First-principles data

the reaction cyclo[CH2CH2CHCHCH2CHCHCH]* + O* → cyclo[CH2CHCHCH2CHCHCHCH]* + OH* on Rh(100) by non-spin-polarized r2SCAN+rVV10//rev-vdW-DF2 (remark: the same calculation in rev-vdW-DF2 missed its lab check; these minima needn't be the lowest) → forward barrier from the local minimum just before the transition state 0.950 eV, reverse barrier from the local minimum just after the transition state 1.274 eV